Simulation summary

Mg<sub>2</sub>MnCl<sub>6</sub> (#12) by HISS (remark: doubtful) => hole effective mass m<sub>h</sub>* harmonically averaged over directions 1.248 mₑ
RbKBa4Bi2O10 (C2/m) by r²SCAN (remark: doubtful) => hole effective mass m<sub>h</sub>* harmonically averaged over directions 1.862 mₑ
ZrSe<sub>2</sub> (#166), nanosheet, 2 layers by rVV10 => hole effective mass m<sub>h</sub>* harmonically averaged over directions 0.184 mₑ
Cs3KAu4 (Im-3m) by GGA-PBEsol (remark: doubtful: the gap is so narrow that the bands may be inverted) => hole effective mass m<sub>h</sub>* harmonically averaged over directions 0.176 mₑ
BaNb2O6 (C2/m) by DFT-LDA (remark: doubtful) => hole effective mass m<sub>h</sub>* harmonically averaged over directions 1.325 mₑ
KIrSe2 (R-3m) by LAK (remark: doubtful) => hole effective mass m<sub>h</sub>* harmonically averaged over directions 0.866 mₑ
Cs<sub>2</sub>IBr<sub>3</sub>F<sub>2</sub> (#107) by HSE (remark: doubtful) => hole effective mass m<sub>h</sub>* harmonically averaged over directions 2.038 mₑ
LaHS<sub>2</sub> (#11) by GAM (remark: doubtful) => hole effective mass m<sub>h</sub>* harmonically averaged over directions 0.959 mₑ
Bi<sub>2</sub>S<sub>3</sub> (#159) by r²SCAN => hole effective mass m<sub>h</sub>* harmonically averaged over directions 0.493 mₑ
NiO<sub>2</sub> (#186), nanosheet, 2 layers by r2SCAN+D3(BJ) (remark: doubtful: two programs disagree under rVV10) => hole effective mass m<sub>h</sub>* harmonically averaged over directions 2.994 mₑ
ordered ZnGeSb<sub>1.5</sub>P<sub>0.5</sub> (#5) by r²SCAN => hole effective mass m<sub>h</sub>* harmonically averaged over directions 0.088 mₑ, modulus of rigidity (Hill average) 36.04 GPa, Young's modulus (Voigt–Reuss–Hill average) 89.78 GPa, E<sub>mix</sub> (ref. ZnGeP<sub>2</sub> and ZnGeSb<sub>2</sub>, both I-42d) 27.05 meV per atom, Poisson's ratio (Voigt–Reuss–Hill average) 0.245, v<sub>L</sub> (polycrystal) 4.467 km s⁻¹
MgCuP (#186) by r2SCAN+D3(BJ)-ATM => hole effective mass m<sub>h</sub>* harmonically averaged over directions 0.283 mₑ